First-principles data

With DFT (r2SCAN), we obtain for a 3R-CaSi2(10-14) slab (space group R-3m) (Si termination above Ca) a mean of the two principal surface stresses (tension positive) of 1.0 N/m. With DFT (r2SCAN), we obtain for an Ir1 Sb2(100) slab (space group P2_1/c) (Sb termination above Ir) a mean of the two principal surface stresses (tension positive) of 0.5 N/m. Calculations on a B1 Bi3 O9 Te1(10-10) slab (space group P6_3) (2 O termination above O) with DFT (r2SCAN) yield a mean of the two principal surface stresses (tension positive) of 0.2 N/m. Calculations on the (111) surface of Mg3P2 (space group Ia-3) (ending in 3 Mg over 3 Mg and 3 Mg) with DFT (r2SCAN) yield a mean of the two principal surface stresses (tension positive) of -0.1 N/m. Calculations on a chalcopyrite In0.5Al0.5As(110) slab (space group I-42d) (As termination above InAl) with r2SCAN+rVV10 yield a mean of the two principal surface stresses (tension positive) of 0.6 N/m. Calculations on an Au1 Ca2 N1(001) slab (space group Cmcm) (Au1 Ca2 N1 termination above Au1 Ca2 N1) with DFT (r2SCAN) yield a mean of the two principal surface stresses (tension positive) of 1.0 N/m. Calculations on a P2 Th1(101) slab (space group Pnma) (ThP termination above P) with DFT (r2SCAN) yield a mean of the two principal surface stresses (tension positive) of -0.8 N/m. With r2SCAN+rVV10, we obtain for the (11-20) surface of MgSe (space group R3m) (ending in MgSe over MgSe) a mean of the two principal surface stresses (tension positive) of 0.2 N/m. With DFT (r2SCAN), we obtain for a Th2 Tl1(101) slab (space group I4/mcm) (Th termination above Tl) a mean of the two principal surface stresses (tension positive) of 1.6 N/m. Calculations on an In1 N2 Zr3(10-10) slab (space group P6_3/mmc) (0.5 In (out of InZr) termination above Zr (out of ZrN), N (out of ZrN), In0.5Zr (out of InZr) and ZrN) with DFT (r2SCAN) yield a mean of the two principal surface stresses (tension positive) of 2.8 N/m. With DFT (r2SCAN), we obtain for a B33 HfNi(010) slab (Hf termination above Ni) a mean of the two principal surface stresses (tension positive) of 2.0 N/m. Calculations on the (100) surface of NaPb3 (space group Pm-3m) (ending in half a plane of NaPb over 2 Pb) with DFT (r2SCAN) yield a mean of the two principal surface stresses (tension positive) of 0.4 N/m.